First-principles data

Within PBEsol, NbAu2Ag (Cm, No. 8) is found to have a near-Fermi-level density of states (DOS, window half-width ≈ 0.4 eV) of 0.604 states/eV per atom.
Sr_Y in YFePd6 (P4/mmm, No. 123) (substituted fraction x = 1/4) was studied in PBEsol, where its near-Fermi-level density of states (DOS, window half-width ≈ 0.4 eV) equals 0.765 states/eV per atom, its spin polarization ratio near the Fermi energy equals -13.87 %, its net magnetic moment of the simulation cell (spin only) equals 16.79 Bohr magnetons and its maximum spin magnetic moment on a single atom equals 3.359 Bohr magnetons.
Within HSE06, Y2PdAu3Ga4 (P-4m2, No. 115) is found to have a near-Fermi-level density of states (DOS, window half-width ≈ 0.4 eV) of 0.384 states/eV per atom.
Neutral v_C (next to 6 W) in TaWC (P-3m1, No. 164) (calculated in a cell of 48 atoms) was studied in HSE12s, where its near-Fermi-level density of states (DOS, window half-width ≈ 0.4 eV) equals 0.285 states/eV per atom.
Within HISS, BaIrNiZn (R3m, No. 160) is found to have a near-Fermi-level density of states (DOS, window half-width ≈ 0.4 eV) of 0.364 states/eV per atom.
Within r2SCAN+D3(BJ)-ATM, P_Se in a sheet of Ta2BSe2 (substituted fraction x = 1/14) is found to have a near-Fermi-level density of states (DOS, window half-width ≈ 0.4 eV) of 0.317 states/eV per atom.
Within PBEsol, Ca5Ir3S4O8 (Amm2, No. 38) (remark: doubtful) is found to have a near-Fermi-level density of states (DOS, window half-width ≈ 0.4 eV) of 0.557 states/eV per atom and a maximum spin magnetic moment on a single atom of 0.241 Bohr magnetons.
Neutral v_Zr (next to 1 Hf, 12 Zn and 3 Zr) in HfZr2NbZn8 (Cm, No. 8) (calculated in a cell of 36 atoms) was studied in PBEsol, where its near-Fermi-level density of states (DOS, window half-width ≈ 0.4 eV) equals 0.806 states/eV per atom.
Within HSE06, La2RhCo3As4 (P-4m2, No. 115) is found to have a near-Fermi-level density of states (DOS, window half-width ≈ 0.4 eV) of 0.381 states/eV per atom, a spin polarization ratio near the Fermi energy of -6.50 % and a maximum spin magnetic moment on a single atom of 1.851 Bohr magnetons.
Neutral v_Ni (site 1 of 4) in Ti2MoNi9 (P4/mmm, No. 123) (calculated in a cell of 48 atoms) was studied in r2SCAN, where its near-Fermi-level density of states (DOS, window half-width ≈ 0.4 eV) equals 0.940 states/eV per atom.
Ta5Cu (P-1, No. 2) was studied in MS-B86bl, where its near-Fermi-level density of states (DOS, window half-width ≈ 0.4 eV) equals 0.846 states/eV per atom.
VReMoO8 (P3m1, No. 156) was studied in r2SCAN+rVV10, where its near-Fermi-level density of states (DOS, window half-width ≈ 0.4 eV) equals 0.222 states/eV per atom, its spin polarization ratio near the Fermi energy equals 97.90 %, its maximum spin magnetic moment on a single atom equals 1.610 Bohr magnetons and its E_mix (ref. VMo2O8 and VRe2O8, both P-3m1) equals -8.861 meV atom⁻¹.
Neutral Si_C in GeSiC (P-3m1, No. 164) (calculated in a cell of 24 atoms) was studied in PBEsol, where its near-Fermi-level density of states (DOS, window half-width ≈ 0.4 eV) equals 0.139 states/eV per atom.
Within PBEsol, Zr_Hf in HfNiAl5 (P4/mmm, No. 123) (substituted fraction x = 1/4) is found to have a near-Fermi-level density of states (DOS, window half-width ≈ 0.4 eV) of 0.384 states/eV per atom.
Within PBEsol, neutral C_i in YNi4Zn8 (C2/m, No. 12) (calculated in a cell of 26 atoms) is found to have a near-Fermi-level density of states (DOS, window half-width ≈ 0.4 eV) of 0.470 states/eV per atom.
Within BEEF-vdW, Sb substituting for Sn in CaLaPt4Sn2 (P-6m2) (1 in 8) is found to have a near-Fermi-level density of states (DOS, window half-width ≈ 0.4 eV) of 0.508 states/eV per atom.
Co3PtPd2 (P3m1, No. 156) was studied in LDA (VWN), where its near-Fermi-level density of states (DOS, window half-width ≈ 0.4 eV) equals 1.173 states/eV per atom, its spin polarization ratio near the Fermi energy equals -57.60 % and its maximum spin magnetic moment on a single atom equals 1.935 Bohr magnetons.
As_Sn (6-fold site) in Au6AgSn8 (R-3, No. 148) (substituted fraction x = 1/16) was studied in r2SCAN, where its near-Fermi-level density of states (DOS, window half-width ≈ 0.4 eV) equals 0.383 states/eV per atom.
Within r2SCAN, a neutral Al-on-Cu antisite (site 2 of 2) in Ru2Cu3Al10 (P-1) (30-atom cell) is found to have a near-Fermi-level density of states (DOS, window half-width ≈ 0.4 eV) of 0.358 states/eV per atom.
Within vdW-DF3-opt1, B_O in anti-ThCr2Si2-type La2BiO2 (substituted fraction x = 1/10) is found to have a near-Fermi-level density of states (DOS, window half-width ≈ 0.4 eV) of 0.233 states/eV per atom.
Rh_Pd in PdCoO2 delafossite (substituted fraction x = 1/7) was studied in LDA, where its near-Fermi-level density of states (DOS, window half-width ≈ 0.4 eV) equals 0.427 states/eV per atom.
Hf_Zr in ZrTe3 (zirconium tritelluride) (P2_1/m, No. 11) (substituted fraction x = 1/8) was studied in optB86b-vdW (remark: doubtful), where its near-Fermi-level density of states (DOS, window half-width ≈ 0.4 eV) equals 0.312 states/eV per atom.
N_O (next to 2 Ir) in Ba3CaIr2O9 (P-3m1, No. 164) (doped with 3.7% nitrogen) was studied in HSE06, where its near-Fermi-level density of states (DOS, window half-width ≈ 0.4 eV) equals 0.037 states/eV per atom, its spin polarization ratio near the Fermi energy equals -95.83 %, its net magnetic moment of the simulation cell (spin only) equals 9 Bohr magnetons and its maximum spin magnetic moment on a single atom equals 1.142 Bohr magnetons.
Sc substituting for Mo in alpha-MoB2 (P6/mmm) (1 in 8) was studied in PBEsol, where its near-Fermi-level density of states (DOS, window half-width ≈ 0.4 eV) equals 0.422 states/eV per atom.